Computed values

Crystal & Space group & System & Method & Remark & Result \\
\hline
SnGeBi$_4$Te$_8$ & P2/m & two-dimensional crystal, 2-layer stack & r2SCAN+rVV10 & - & directionally averaged hole effective mass (harmonic mean) 0.985 m_0 \\
Cd5HgS5Se & Pm & - & PBEsol & - & directionally averaged hole effective mass (harmonic mean) 0.213 m_0; Cd$_6$S$_5$Se–Hg$_6$S$_5$Se mixing energy (R3m endmembers as reference) -0.289 meV per atom \\
LaTl$_5$S$_4$ & C2/m & - & r2SCAN+rVV10+SOC & - & directionally averaged hole effective mass (harmonic mean) 0.458 m_0 \\
SrSnF$_6$ & Fm$\bar{3}$m & - & LDA & doubtful & directionally averaged hole effective mass (harmonic mean) 5.850 m_0 \\
Zr$_4$I$_4$Br$_3$Cl & P1 & - & r2SCAN+D3(BJ)-ATM & - & directionally averaged hole effective mass (harmonic mean) 0.990 m_0; ZrICl–ZrIBr mixing energy (Cm endmembers as reference) 1.272 meV per atom \\
BeZn$_2$S$_3$ & Imm2 & - & r2SCAN & - & directionally averaged hole effective mass (harmonic mean) 0.481 m_0 \\
RhTeBr & P3m1 & - & MGGAC & - & directionally averaged hole effective mass (harmonic mean) 1.748 m_0 \\
Ta$_2$NbSe$_6$H$_3$ & Cm & - & rVV10 & - & directionally averaged hole effective mass (harmonic mean) 1.476 m_0; isotropic shear modulus μ (Hill approximation) 30.70 GPa; E$_{Hill}$ 77.17 GPa; maximum phonon frequency at Γ (simulation cell) 1225 cm-1; TaSe$_2$H–NbSe$_2$H mixing energy (R3m endmembers as reference) -0.698 meV per atom; ν (Hill average) 0.257 \\
Ca6SeTeS4 & C2 & - & r2SCAN & - & directionally averaged hole effective mass (harmonic mean) 0.514 m_0; isotropic shear modulus μ (Hill approximation) 37.57 GPa; E$_{Hill}$ 91.64 GPa; Ca$_6$SeTe$_5$–Ca$_6$SeS$_5$ mixing energy (C2/m endmembers as reference) 33.18 meV per atom; ν (Hill average) 0.220; polycrystalline longitudinal sound velocity 5.757 km s⁻¹ \\
Li$_2$SnO$_3$ & Cmc2$_1$ & - & PBEsol & - & directionally averaged hole effective mass (harmonic mean) 1.269 m_0 \\
BiTe$_2$ & C2/m & two-dimensional crystal, 3-layer stack & PBEsol+D3(BJ) & - & directionally averaged hole effective mass (harmonic mean) 0.131 m_0 \\
Cd6Te5Se & Cm & - & r2SCAN & - & directionally averaged hole effective mass (harmonic mean) 0.259 m_0 \\
BiSbS$_2$I$_2$ & Pmn2$_1$ & - & rev-vdW-DF2 & - & directionally averaged hole effective mass (harmonic mean) 0.596 m_0 \\
HfS6SnTi & Cm & nanosheet, 3 ML & TASK & - & directionally averaged hole effective mass (harmonic mean) 0.525 m_0 \\
Li$_4$Mg$_2$Sn$_2$SeS$_7$ & P1 & - & r2SCAN & - & directionally averaged hole effective mass (harmonic mean) 0.914 m_0; Li$_2$MgSnS$_4$–Li$_2$MgSnSe$_4$ mixing energy (Pc endmembers as reference) 0.643 meV per atom \\
BeMg2TeSeS & Cm, monoclinic & - & AM05 & doubtful & directionally averaged hole effective mass (harmonic mean) 0.545 m_0 \\
Cs$_2$GeF$_2$Cl$_4$ & I4/mmm & - & r2SCAN+SOC & doubtful & directionally averaged hole effective mass (harmonic mean) 1.968 m_0 \\
GaAlTe$_3$ & Cc & - & LAK & - & directionally averaged hole effective mass (harmonic mean) 0.376 m_0 \\
4H-AgI & - & two-dimensional crystal, 1-layer slab & r2SCAN+D3(BJ) & - & directionally averaged hole effective mass (harmonic mean) 0.600 m_0 \\
Mg$_2$Cd$_2$Te$_3$Se & C2 & - & PBEsol & - & directionally averaged hole effective mass (harmonic mean) 0.297 m_0; isotropic shear modulus μ (Hill approximation) 13.20 GPa; E$_{Hill}$ 35.73 GPa; maximum phonon frequency at Γ (simulation cell) 272.1 cm-1; MgCdSe$_2$–MgCdTe$_2$ mixing energy (I$\bar{4}$2d endmembers as reference) 6.589 meV per atom; ν (Hill average) 0.354 \\
Li4SSe & P4/mmm & - & vdW-DF2 & - & directionally averaged hole effective mass (harmonic mean) 0.714 m_0 \\
Li$_2$Ga$_2$SeTe$_3$ & C2 & - & r2SCAN & - & directionally averaged hole effective mass (harmonic mean) 0.399 m_0; isotropic shear modulus μ (Hill approximation) 15.66 GPa; E$_{Hill}$ 40.43 GPa; maximum phonon frequency at Γ (simulation cell) 334.3 cm-1; ν (Hill average) 0.291; polycrystalline longitudinal sound velocity 3.426 km s⁻¹ \\
CsLi$_2$BiBr$_6$ & R$\bar{3}$ & - & PBEsol & - & directionally averaged hole effective mass (harmonic mean) 1.888 m_0; isotropic shear modulus μ (Hill approximation) 6.21 GPa; E$_{Hill}$ 15.97 GPa; elastic stiffness c11 25.87 GPa; elastic stiffness c12 8.42 GPa \\
Li$_2$CdSiTe$_3$Se & Cm & - & PBEsol & doubtful & directionally averaged hole effective mass (harmonic mean) 0.770 m_0 \\
CaPbBi$_2$As$_2$O$_{12}$ & C2 & - & r2SCAN & - & directionally averaged hole effective mass (harmonic mean) 0.849 m_0; CaBiAsO$_6$–PbBiAsO$_6$ mixing energy (P312 endmembers as reference) 6.258 meV per atom \\
ZrBrCl & P2$_1$/m & two-dimensional crystal, 1-layer slab & r2SCAN+D3(BJ) & - & directionally averaged hole effective mass (harmonic mean) 0.991 m_0 \\
zinc-blende MgTe & - & - & r2SCAN+rVV10 & - & directionally averaged hole effective mass (harmonic mean) 0.452 m_0 \\
V$_4$Co$_4$SiGe$_3$ & P$\bar{4}$3m & - & PBEsol & doubtful & directionally averaged hole effective mass (harmonic mean) 1.406 m_0 \\
CdBr$_2$ & P6$_3$mc & two-dimensional crystal, 1-layer slab & rVV10 & doubtful & directionally averaged hole effective mass (harmonic mean) 0.892 m_0 \\
Al2PbBr6 & R3 & - & optPBE-vdW & - & directionally averaged hole effective mass (harmonic mean) 1.394 m_0 \\
MgPb$_3$S$_3$Se & Cm & - & TASK & - & directionally averaged hole effective mass (harmonic mean) 0.275 m_0 \\
Sc$_2$S$_3$ & P$\bar{3}$m1 & two-dimensional crystal, 2-layer stack & rev-vdW-DF2 & - & directionally averaged hole effective mass (harmonic mean) 1.056 m_0 \\